First-principles data

When bis(ethylcyclopentadienyl)ruthenium adsorbed on a full inhibitor layer of imidazole (bound by imidazole → C3H3N2* + ½ H2; 4.4 per nm²), less one molecule per cell, on bare Ru(0001) (1.57 nm² cell) is calculated with optB88-vdW//r2SCAN+rVV10 (remark: not checked against measurements), the molecular adsorption energy (negative if bound) is -1.02 eV. When (cyclopentadienyl)tris(dimethylamido)hafnium adsorbed on a full inhibitor layer of 1-octanethiol (bound by OctSH + OH* → C8H17S* + H2O; 4.2 per nm²), less one molecule per cell, on a-HfO$_{2}$ slab with 6.7 surface OH per nm² (supercell area of 1.19 nm²) is calculated with ωB97M-V//r2SCAN+rVV10 (remark: not checked against measurements; one patch of a glass that a learned potential made), the molecular adsorption energy (negative if bound) is -1.09 eV. We ran r2SCAN+rVV10 on HfCl4 adsorbed on a full inhibitor layer of FC6H4NH2 (bound by FC6H4NH2 → C6H5NF* + ½ H2; 2.7 per nm²), less one molecule per cell, on bare W(110) (1.48 nm² cell) (remark: not checked against measurements) and found that its molecular adsorption energy (negative if bound) is -1.97 eV. We ran rev-vdW-DF2//r2SCAN+rVV10 on bis(cyclopentadienyl)nickel adsorbed on a full inhibitor layer of butanethiol (bound by BuSH → C4H9S* + ½ H2; 5.6 per nm²) on bare TiN(100) (1.78 nm² cell) (remark: not checked against measurements; the reference layer relaxed to a lower form) and found that its molecular adsorption energy (negative if bound) is -0.35 eV. We ran HSE06-D3(BJ)//r2SCAN+rVV10 on HfCl4 adsorbed on a full inhibitor layer of (dimethylamino)trimethylsilane (bound by SiMe3(NMe2) → SiMe3(NMe2)*; 0.9 per nm²) on F-terminated amorphous Al$_{2}$O$_{3}$ (7.2 F nm⁻²) (supercell area of 1.11 nm²) (remark: not checked against measurements; includes a rearrangement of the surface; one patch of a glass that a learned potential made; the slab has a lower form) and found that its molecular adsorption energy (negative if bound) is -1.50 eV. When H2 adsorbed on methylated amorphous SiO2 (a model of SiOCH), with 2.8 Si-CH3 and 1.4 OH per nm², carrying the product of O-H* + Mo(cht)(CO)3 → O-Mo(CO)3(cht·H)* (supercell area of 1.45 nm²) is calculated with r2SCAN+rVV10 (remark: not checked against measurements; one patch of a glass that a learned potential made; the precursor's own reaction is doubtful; the slab may have a lower form), the molecular adsorption energy (negative if bound) is -0.07 eV.